r²SCAN run on single Cl atom inserted into amorphous W64B20N16, ensemble average over cells, no zero-point contribution (remark: not checked against measurements; a most stable site has a host atom moved to another place, and a lower one may have been missed; an unconverged hop may be higher; leaves out a cell with no converged saddle; for H in metallic glasses such barriers are mostly above the measured ones; a learned potential made the glass) finished: activation energy of diffusion = 4.59 eV
r²SCAN on HSE06 geometries run on ordered Hf0.5Zr0.5O2 [Pc, #7], pair made of an Y substitutional on Zr and a N substitutional on O, polar orthorhombic phase, Hf and Zr in alternate (001) planes, charge +3, spin 1/2, on the O site with 1 Hf and 2 Zr at a mean 2.11 Å, about C1 symmetry, nucleus: N with 2 O at 1.33 to 1.35 Å, 2 Hf at 2.25 to 2.72 Å and 1 Y at 2.35 Å, part of the defect and with the most spin finished: quadrupole coupling eQVzz/h of ¹⁴N = 4.90 MHz, net spin on the atom (in its Voronoi cell) = 0.525 electrons
r²SCAN run on Ru migration in bulk Cu (remark: this method missed its lab check) finished: migration barrier of the pair of substitutional Ru and a vacancy on Cu sites = 1.26 eV
rev-vdW-DF2 run on reaction Ni(tmeda)Cl2* → NiCl2* + tmeda* on Al/Ni-terminated NiAl(110) precovered with 5.5 C2H5 per nm², 1.64 nm² cell, tmeda: tetramethylethylenediamine (remark: this method missed its lab check on clean surfaces' barriers; the layer has a lower arrangement that the search missed; the search may have missed a lower arrangement of the layer; any barrier to entering the layer is left out; DFT didn't follow the whole path) finished: energy of the transition state relative to the gas-phase reactant = -0.27 eV
rev-vdW-DF2 run on hydroxylated monoclinic HfO2(001) slab carrying 7.6 bridging OH groups per square nanometer, band of the antisymmetric Mo-O stretch of O bonded to two Hf and Mo (mixed with the symmetric Hf-O stretch of O bonded to two Hf and Mo; the lower in wavenumber of 2 such; one mode per cell) at the reacting site after the step O-H* + O-MoO2Cl* → (O)2MoO2* + HCl (earlier: MoO2Cl2 binds at O-H and loses Cl as HCl), 1.1 nm² surface cell (remark: the product may have lower forms) finished: mean length of the stretching bonds = 1.987 Å
PBEsol on HSE06 geometries run on c-BN, pair made of a Mg substitutional on B and a C substitutional on N, charge -1, spin 1/2, about C3v symmetry, nucleus: B with 1 C at 1.54 Å and 3 N at 1.57 to 1.58 Å, 1.54 Å from the atom with the most spin, mean of 3 alike finished: isotropic ¹¹B hyperfine coupling a = -17.1 MHz, axial ¹¹B hyperfine coupling b (A∥ = a + 2b) = 2.70 MHz, quadrupole coupling eQVzz/h of ¹¹B = -1.42 MHz, net spin on the atom (in its Voronoi cell) = 0.007 electrons
LAK on r²SCAN geometries run on amorphous In-Ga-Zn oxide (In:Ga:Zn = 3:1:1), O atom (bonded to 3 In and 1 Ga; 2.96 Å from the defect) at an O vacancy (charge 0; the missing O was bonded to 4 In; nearest metals In at 1.8 Å, In at 1.9 Å, In at 2.3 Å, In at 2.8 Å and Zn at 3.8 Å) (remark: such values missed their lab check; a learned potential made the glass; the structure isn't a minimum in HSE06; includes a lasting rearrangement of the glass; the sign means little, as η is near 1) finished: quadrupole coupling C_Q of ¹⁷O = -2.87 MHz
r²SCAN+rVV10//rev-vdW-DF2 run on Ta(NH3)F5* decomposition to TaF5* and NH3* over the N-terminated (10-11) facet of epsilon-TaN (remark: the same calculation in rev-vdW-DF2 missed its lab check) finished: activation barrier from the adsorbed reactant = 0.95 eV
HSE06 run on InGaZnO4 [P2/m, #10], pair made of a Ga-site vacancy and a Zn-on-Ga antisite, no cation disorder, net spin moment per supercell 4 μB in charge state +2 and 3 μB in charge state +1 (remark: the same atoms are lower as another defect; from an extrapolated curve; such barriers missed their lab check, and real ones can be far lower) finished: classical capture barrier from the configuration-coordinate curves (electron capture at charge +2) = 1.26 eV, Marcus capture barrier (electron capture at charge +2) = 1.49 eV, Marcus capture barrier (hole capture at charge +1) = 0.12 eV
rev-vdW-DF2 run on Si0.5Ge0.5(100), with OH on each dimer's Si and H on its Ge, on alternate sides of the row, band of the bend of GeH bonded to Ge and two Si (2 modes per cell) at the reacting site before the step O-H* + MoO2Cl2 → O-MoO2Cl* + HCl, 1.2 nm² surface cell (remark: one random arrangement of the alloy) finished: harmonic wavenumber (intensity-weighted mean) = 531 cm-1
rev-vdW-DF2 run on reaction Rh(CH2CHCHCH2)(Cp)* → Rh(CH2CHCHCH)(Cp)* + H* on Rh(111) precovered with 1.9 (Cp) per nm², supercell area of 1.57 nm² (remark: this method missed its lab check on clean surfaces' barriers; an adsorbate's ring lies on the surface, and has nearly left its metal; an adsorbed state may be short-lived) finished: activation barrier from the adsorbed reactant = 0.62 eV
r²SCAN+rVV10 run on hydroxylated α-Al2O3(0001) slab carrying 15.3 bridging OH groups per square nanometre, reaction O-H* + WCl6 → O-WCl5* + HCl (first ligand exchange), cell area 1.37 nm² (remark: the saddle covers only a later part of the step; charges from the smooth valence density) finished: Bader charge of the reacting W atom at the transition state = 2.56 e, Bader charge of the reacting Cl atom at the transition state = -0.62 e